1. HfZrSn2S8 in C2/m, Cl substituting for S (next to 1 Hf, 1 Sn and 1 Zr), 1 in 32: DFT-r2SCAN computed maximum bandgap in the neighbourhood of the Fermi energy 0.765 eV, computed energy gap between occupied and unoccupied states 0.000 eV